DFT results

Ba₂RuN₂ in I4/mmm, V_N×, 25-atom cell, chemical potentials of the pure elements by PBEsol -> formation energy 2.69 eV
NiTaO₄ in I4₁md, (110) surface plane, 4.6 Å slab by N12-SX -> calculated band gap 3.09 eV
cubic palladium diselenide, Ca_Pd, 1 out of 8 by r²SCAN+D3(BJ)-ATM+SOC (remark: doubtful: it includes the strain energy of another functional's geometry) -> substitution energy -2.64 eV
Ru₂CoNi₂Al₅ in P4/mmm by optPBE-vdW -> density of states within about 0.4 eV of the Fermi level 0.483 states/eV per atom, spin polarisation near the Fermi level 3.82 %, largest spin moment on one atom 0.460 μB
TaNiGe in Pnma, (001) surface plane, 3.6 Å slab by r²SCAN+rVV10 -> density of states within about 0.2 eV of the Fermi level 0.754 states/eV per atom
Mn₄Co₃Ni in P4/mmm by HSE06 -> calculated band gap 0.00 eV
Cs₃PtO₄ in I4/mmm, (100) surface plane, 6.7 Å slab by r²SCAN -> mean distance to the nearest neighbour 2.251 Å, distance between the film's outermost nuclei 5.197 Å, shortest distance between two atoms 1.847 Å
BaCuAlSi₂ in I4̄m2, (100) surface plane, 4.3 Å slab by r²SCAN+rVV10 -> surface energy 0.96 J/m2
NiPdAu₄Sn₈ in C2/m by SG4 (remark: doubtful: it includes the strain energy of another functional's geometry) -> energy of mixing from PdAu2Sn4 and NiAu2Sn4 in the R-3m structure 2.053 meV/atom
tetragonal calcium chloride, (101) surface plane, 3.5 Å slab by PET-OMAD-S (machine-learned potential) -> surface energy 0.33 J/m2
RbSnCl3 in Amm2, (010) surface, 11.4 Å film by rev-vdW-DF2 (remark: doubtful: the cells may differ in a second way, such as a distortion that only some of them made, so their differences needn't come from the stated change) -> ionization energy 5.64 eV
SrAuP in P2₁3 by HSE06 -> calculated smallest direct gap 1.492 eV
Nb3WSe8, neutral W-on-Nb antisite (site 3 of 3) in a sheet, 36-atom cell by GFN1-xTB (tight binding) -> density of states within about 0.4 eV of the Fermi level 0.835 states/eV per atom
Cs₃GaF₆ in R3̄, (112̄0) surface plane, 6.7 Å slab by HISS+SOC -> electron affinity 1.13 eV
Fe₃Ga, (101̄0)-oriented film, roughly 13 Å in thickness, outermost Fe sites occupied by Ni by PBEsol -> density of states within about 0.2 eV of the Fermi level 0.823 states/eV per atom, spin polarisation near the Fermi level -27.90 %, largest spin moment on one atom 2.373 μB
V₃Mn₄Si in R3̄m, Pb_Si, 1 out of 4 by PBEsol -> density of states within about 0.4 eV of the Fermi level 0.627 states/eV per atom, spin polarisation near the Fermi level -29.42 %, net spin moment of the cell 3.814 μB, largest spin moment on one atom 0.571 μB
HfNbRh₆ in P4/mmm, Nb_Rh× (site 2 of 2), 32-atom cell, chemical potentials of the pure elements by PET-MAD-S 1.6 (machine-learned potential) -> formation energy 0.73 eV
K₂VBr₆ in Fm3̄m by r²SCAN (remark: doubtful: the run may have ended in a false, metastable or unconverged electronic or spin state) -> density of states within about 0.2 eV of the Fermi level 0.710 states/eV per atom, spin polarisation near the Fermi level 99.99 %
In2SeS in P2/m, (100) surface, 9.3 Å film by HSE03+SOC -> work function 5.05 eV
Ti₂TaSi₆ in C222 by HSE03 -> volume 14.1 Å³/atom
AlGa₂S₃ in Cm by r²SCAN (remark: doubtful: it includes the strain energy of another functional's geometry) -> energy of mixing from GaS and AlS in the C2/m structure -11.78 meV/atom
HfGe₂BiO₈ in I4̄m2, (100) surface plane, 6.8 Å slab by r²SCAN -> surface energy 0.80 J/m2
K₃Cl₂I in P3̄m1 by PBEsol -> elastic Debye temperature 187.0 K
Ru₅Ni₃ in P6̄m2, Ag_Ru (site 2 of 3), dopant: Ag, 20% by PBEsol+DMFT -> largest lasting moment of a d shell in the paramagnet 0.289 μB, largest instantaneous moment of a d shell 1.588 μB